ordered Ga$_{0.5}$Al$_{0.5}$N (space group Pna2$_1$), temperature: 300 / HSE06 hybrid DFT / HSE06 BTE lattice thermal conductivity κ$_L$ in the best-conducting direction at 300 K 113.82 W m⁻¹ K⁻¹ / mean phonon thermal conductivity κ$_{ph}$ at 300 K for isotopically pure material (Boltzmann transport, HSE06) 116.43 W m⁻¹ K⁻¹ / four-phonon scattering fraction for heat-carrying phonons at 300 K (BTE, HSE06) 1.9 % / Λ at κ$_{cum}$/κ$_L$ = 0.5 (HSE06 phonon BTE, 300 K) 815.3 nm / phonon thermal conductivity along a at 300 K from the BTE with HSE06 force constants 110.48 W m⁻¹ K⁻¹ / κ$_L$ along b at 300 K (BTE, HSE06) 111.13 W m⁻¹ K⁻¹
SnHfBa$_2$O$_6$ (space group Fm$\bar{3}$m), temperature: 300 / HSE06 hybrid DFT / HSE06 BTE lattice thermal conductivity κ$_L$ in the best-conducting direction at 300 K 8.34 W m⁻¹ K⁻¹ / mean phonon thermal conductivity κ$_{ph}$ at 300 K for isotopically pure material (Boltzmann transport, HSE06) 8.41 W m⁻¹ K⁻¹ / four-phonon scattering fraction for heat-carrying phonons at 300 K (BTE, HSE06) 13.2 % / Λ at κ$_{cum}$/κ$_L$ = 0.5 (HSE06 phonon BTE, 300 K) 16.2 nm / phonon thermal conductivity along a at 300 K from the BTE with HSE06 force constants 8.34 W m⁻¹ K⁻¹ / κ$_L$ along b at 300 K (BTE, HSE06) 8.34 W m⁻¹ K⁻¹
orthorhombic BaSi2 (space group Pnma) / HSE06 hybrid DFT / HSE06 BTE lattice thermal conductivity κ$_L$ in the best-conducting direction at 300 K 1.48 W m⁻¹ K⁻¹
Na2Se2O7 (space group P-1) / HSE06 hybrid DFT / HSE06 BTE lattice thermal conductivity κ$_L$ in the best-conducting direction at 300 K 1.04 W m⁻¹ K⁻¹
BeCdGe2P4 (space group I-4) / HSE06 hybrid DFT / HSE06 BTE lattice thermal conductivity κ$_L$ in the best-conducting direction at 300 K 22.88 W m⁻¹ K⁻¹
Mg2GeO4 (space group Pnma), temperature: 300 / HSE06 hybrid DFT / HSE06 BTE lattice thermal conductivity κ$_L$ in the best-conducting direction at 300 K 8.54 W m⁻¹ K⁻¹ / mean phonon thermal conductivity κ$_{ph}$ at 300 K for isotopically pure material (Boltzmann transport, HSE06) 7.17 W m⁻¹ K⁻¹ / four-phonon scattering fraction for heat-carrying phonons at 300 K (BTE, HSE06) 7.3 % / Λ at κ$_{cum}$/κ$_L$ = 0.5 (HSE06 phonon BTE, 300 K) 27.2 nm / phonon thermal conductivity along a at 300 K from the BTE with HSE06 force constants 4.48 W m⁻¹ K⁻¹ / κ$_L$ along b at 300 K (BTE, HSE06) 7.96 W m⁻¹ K⁻¹
Cd3BeSe4 (space group I-42m), temperature: 300 / HSE06 hybrid DFT / HSE06 BTE lattice thermal conductivity κ$_L$ in the best-conducting direction at 300 K 5.85 W m⁻¹ K⁻¹ / mean phonon thermal conductivity κ$_{ph}$ at 300 K for isotopically pure material (Boltzmann transport, HSE06) 5.82 W m⁻¹ K⁻¹ / four-phonon scattering fraction for heat-carrying phonons at 300 K (BTE, HSE06) 16.9 % / Λ at κ$_{cum}$/κ$_L$ = 0.5 (HSE06 phonon BTE, 300 K) 112.4 nm / phonon thermal conductivity along a at 300 K from the BTE with HSE06 force constants 5.85 W m⁻¹ K⁻¹ / κ$_L$ along b at 300 K (BTE, HSE06) 5.85 W m⁻¹ K⁻¹
Mg4VO5 (space group R-3m), temperature: 300 / HSE06 hybrid DFT (remark: without scattering by spins) / HSE06 BTE lattice thermal conductivity κ$_L$ in the best-conducting direction at 300 K 28.70 W m⁻¹ K⁻¹ / mean phonon thermal conductivity κ$_{ph}$ at 300 K for isotopically pure material (Boltzmann transport, HSE06) 26.81 W m⁻¹ K⁻¹ / phonon thermal conductivity along a at 300 K from the BTE with HSE06 force constants 28.70 W m⁻¹ K⁻¹ / κ$_L$ along b at 300 K (BTE, HSE06) 28.70 W m⁻¹ K⁻¹ / component of the lattice thermal conductivity tensor along c at 300 K (DFT-HSE06, BTE) 16.78 W m⁻¹ K⁻¹